Within r2SCAN+rVV10//rev-vdW-DF2, monoclinic CuAl(310) surface in C2/m (outer planes as cut: Cu/Al/Cu/Cu at depths of 0.0/0.3/0.6/0.8 Å, axes: 12.1 × 4.1 × 6.9 Å) (remark: not checked against measurements) is found to have a surface energy (at mid-range chemical potentials) of 1.96 J m⁻². Within LC-ωPBE-D3(BJ)/SMD//B3LYP-D4, the Si–N bond-breaking reaction between OH⁻ and a cluster mimicking silicon nitride (SiF<sub>3</sub>-N(SiH<sub>3</sub>)<sub>2</sub>) under aqueous conditions (3 further explicit waters, etchant at 1 mol/L, associative path) (remark: this method missed its lab check; no saddle was found, so a constrained structure stands in for it; in ωB97M-V/SMD it lies below a neighboring minimum, so is no barrier from that side) is found to have a Gibbs free energy of the first transition state (Si-O bond formation and H transfer) relative to the separated reactants at 25 °C of 36.1 kJ/mol.